With r²SCAN ΔSCF on r²SCAN+rVV10 geometries, we obtain for a surface Zn atom (bonded to 3 F and O, and to Cl of the adsorbate; 1.3 Å below the adsorbate-free surface's top heavy atom) beside intact adsorbed MoO2Cl2 on fluorinated wurtzite-phase ZnO(10-10) carrying 11.9 F/nm² (areal coverage of 0.75 per square nanometer) (remark: its lab check passed, but had no case like this; the surface is metastable, as it has a lower form; partly dissociated, with a bond stretched by over 18%; its calibration, in a metal, may not carry over; at best metastable, as a reacted form is lower; a bond of the surface opens) a Zn 2p3/2 BE (vs. E_vac of the adsorbate-free surface, one-point calibration to experiment) of 1028.27 eV. With binary-encounter-Bethe (BEB) theory on G0W0 levels//ωB97X-D3(BJ), we obtain for gaseous MoCl5(SMe) (name: pentachloro(methanethiolato)molybdenum) (remark: not checked against measurements; spin-contaminated) a total electron impact ionisation cross-section at 10 eV of 0.0465 Å², a total electron impact ionisation cross-section at 12 eV of 1.00 Å², a total electron impact ionisation cross-section at 15 eV of 4.95 Å², a total electron impact ionisation cross-section at 20 eV of 12.3 Å², a total electron impact ionisation cross-section at 30 eV of 21.7 Å² and a total electron impact ionisation cross-section at 50 eV of 28.7 Å². With PBEsol on r²SCAN geometries, we obtain for tin substituting for aluminum in OsAl [Pm-3m] (rich limits from the elemental reference phases or the onset of spontaneous vacancy formation, neglecting secondary compound phases) (remark: not checked against measurements) a solution energy of Sn under Os-rich conditions, relative to bulk Sn of 1.09 eV and a solution energy of Sn under Al-rich conditions, relative to bulk Sn of 1.80 eV. With HSE06 ΔSCF on r²SCAN geometries, we obtain for a metal with a share of the trapped electrons at interstitial H (charge -1; with two electrons trapped on metals) in amorphous In-Zn oxide (In:Zn = 1:1) (remark: not checked against measurements; a learned potential made the glass; without the cell's charged background, about 0.2 eV higher per unit of positive charge; most sites may ionize in a larger cell; most sites include a lasting rearrangement of the glass; most sites are probably less stable than at charge +1) a Zn 2p ⟨ΔE_b⟩ over 13 Zn sites (zero at the mean Zn binding energy of the film without defects) of -0.12 eV, a lower end of the range of Zn 2p binding-energy shifts ΔE_b at 13 Zn sites (zero at the Zn mean of the film without defects) of -0.47 eV and a shift in Zn 2p core-electron binding energy (ΔCEBE) from the Zn average of the film without defects, maximum of 13 zinc sites of 0.39 eV. With HSE06 on r²SCAN geometries, we obtain for an O atom (bonded to 4 In at 2.12 to 2.26 Å) in amorphous In-Ga-O with In:Ga = 2:1 (pristine, quenched model 7) (remark: such values missed their lab check; a learned potential made the glass) a ¹⁷O C_Q of 4.83 MHz. Calculations on an O adatom on Rh(111) with transition-state theory on PBEsol (remark: the same calculation in r2SCAN+rVV10 missed its lab check on barriers) yield a Γ_hop per path in the easiest direction at 25 °C of 13000 s⁻¹, a Γ_hop per path in the easiest direction at 100 °C of 750000 s⁻¹, a Γ_hop per path in the easiest direction at 250 °C of 7.9e+07 s⁻¹ and a Γ_hop per path in the easiest direction at 400 °C of 1e+09 s⁻¹. Calculations on β-Ga2O3 (C2/m) with As on 4.17% of the Ga sites (1.6×10²¹ cm⁻³) (periodic array of neutral dopants, site beside 6 O, at the undoped r2SCAN lattice, site symmetry m, no spin-orbit coupling) with HSE06 on r²SCAN geometries (remark: not checked against measurements; another form is close in energy, and other methods may prefer it) yield a theoretical mean energy of the in-gap dopant band (VBM = 0) of 2.02 eV, a theoretical onset of the in-gap impurity band (VBM set to zero) of 1.74 eV, a theoretical upper edge of the in-gap impurity band relative to the VBM of 2.07 eV, an electron filling of the in-gap dopant band of 100 %, a fraction of the in-gap impurity band localized on As of 30 % and a total projected weight of the in-gap impurity states on As's neighbors of 57 %. With rev-vdW-DF2, we obtain for SiH4(ads) → SiH3(ads) + H(ads) on Me-amd-precovered (1.9 nm⁻²) Ni/Si-terminated NiSi(111) (1.54 nm² cell, Me-amd: N,N'-dimethylacetamidinate) (remark: not checked against measurements; an adsorbed state may be short-lived; the layer rearranges into a higher form than its reference, and a lower one may exist; the search may have missed a lower arrangement of the layer) an energy change of the surface reaction, each species adsorbed on its own of -0.96 eV. Calculations on Ga on Al's site at the intrinsic stacking fault on (111) in AlN [F-43m] (charge 0, relative to its site in the bulk) with r²SCAN (VASP) (remark: not checked against measurements) yield an E_site at d = 0.3 Å from the fault center (cation-face side, hexagonal layer) of 0.068 eV, a relative defect energy ΔE at a hexagonal (h) site 2.2 Å from the fault mid-plane towards the anion-polar face of 0.021 eV, a relative energy of the site with local cubic stacking 2.8 Å from the fault midplane on the cation-face side of 0.049 eV, a relative defect energy ΔE at a cubic (k) site 4.7 Å from the fault mid-plane towards the anion-polar face of 0.001 eV and a relative defect energy ΔE at a cubic (k) site 12.3 Å from the fault mid-plane towards the anion-polar face of 0.000 eV. With RPBE//r²SCAN+rVV10, we obtain for the reaction Cu* + Br* + CO(g) → Cu vacancy + CuBr(CO)(g) at a top Cu atom (originally bonded to 3 Br) on CuBr surface with (110) orientation (lateral cell area of 1.78 nm²) (remark: not checked against measurements; the whole slab distorted, so it may not be the real surface) an overall ΔE per removed atom of -0.33 eV. With r²SCAN ΔSCF on r²SCAN+rVV10 geometries, we obtain for a C atom (in C6H18N3Sn; bonded to 3 H and N; one of 6 alike) of reacted Sn(NMe2)4 (split into C6H18N3Sn (on Ta) and C2H6N (on Ta)) on bare cubic TaN(100), distorted (coverage 0.65 per nm²) (remark: not checked against measurements; the thin slab distorts; the surface is metastable, as it has a lower form; the slab is probably too thin, so it may be 0.4 eV off; other products may be lower) a C 1s BE shift vs. C bonded to 3 H and N in Sn(NMe2)4(g) (WF of adsorbate-free surface added) of -1.45 eV, an initial-state ΔBE of C 1s (reference: C bonded to 3 H and N in Sn(NMe2)4 vapor, work function of the adsorbate-free surface added) of 0.55 eV and a final-state (screening) part of the C 1s shift (relative to C bonded to 3 H and N in gaseous Sn(NMe2)4, after adding the adsorbate-free surface's work function) of -2.00 eV. Calculations on an O atom (bonded to 3 Ga at 1.88 to 1.98 Å) in amorphous In-Ga-O with In:Ga = 1:5 (pristine, quenched model 6) with HSE06 on r²SCAN geometries (remark: such values missed their lab check; a learned potential made the glass) yield a ¹⁷O C_Q of 6.81 MHz.